Formula & Symmetry & experiment & Method & Remark & Formation energy [eV atom⁻¹] \\
\hline
ordered Ba₀.₂₅Ca₀.₇₅O & Pm3̄m & - & RPA@r2SCAN & - & -2.95 \\
C3 Ge4 Hf1 Si6 & Cm & - & MS1 & doubtful: it includes the strain energy of another functional's geometry & 0.12 \\
Au2 Bi1 Cs4 P1 & Amm2 & - & optB88-vdW & - & -0.55 \\
C1 Fe6 Ge2 & P6̄2m & - & DFT (LDA) & doubtful: it includes the strain energy of another functional's geometry & -0.06 \\
Mg1 Pb1 S2 & Pmmn & - & DFT (LDA) & - & -1.11 \\
As1 C4 Nb6 P3 Ti2 & Cm & - & DFT-PBEsol & - & -0.93 \\
Ni1 Pt1 Ti2 & P2₁/m & - & mBEEF & doubtful: it includes the strain energy of another functional's geometry & -0.76 \\
L21 VNi₂Al & - & - & PET-OMat-S (machine-learned potential) & - & -0.39 \\
As6 Ga1 In6 Sb1 & R3m & - & DFT-PBEsol & - & -0.16 \\
TaRhNi4 & F-43m & - & r2SCAN-L & doubtful: it includes the strain energy of another functional's geometry & -0.28 \\
C1 Fe2 Ge2 Sc1 Y1 & Cm & - & mBEEF & doubtful: it includes the strain energy of another functional's geometry & -0.55 \\
ordered MnSe₀.₅Te₀.₅ & P3m1 & - & DFT-HSE06 & not the ground state; doubtful: two programs disagree under PBEsol & -0.85 \\
La1 Se2 & Pma2 & - & PET-OMAD-S (machine-learned potential) & - & -1.57 \\
S7 Te1 V1 W3 & P3m1 & - & optB86b-vdW & - & -0.85 \\
CH7Al3O & P-1 & - & rVV10 & - & 0.00 \\
rocksalt WC & - & WC (P-6m2): formation enthalpy -38.09 kJ/mol (298 K) & RPA@r2SCAN & - & 0.23 \\